Calculated properties

## LaCr2CmO6 (space group Pmc21, #26)
r2SCAN+U results
electrons per atom (filled shells, Cm 6d): 1.2
band centre from the valence band top (filled shells, Cm 6d): -3.73 eV
electrons per atom (filled shells, Cm 5f): 7.1
band centre from the valence band top (filled shells, Cm 5f): -1.36 eV
electrons per atom (filled shells, O 2p): 4.9
band centre from the valence band top (filled shells, O 2p): -3.26 eV

## yttrium zirconium nickel telluride (Y3Zr3NiTe2) (space group P-62m, #189)
DFT-r2SCAN results
electrons per atom (filled shells, Te 5s): 1.6
band centre from the Fermi level (filled shells, Te 5s): -12.67 eV
electrons per atom (filled shells, Te 5p): 4.4
band centre from the Fermi level (filled shells, Te 5p): -4.51 eV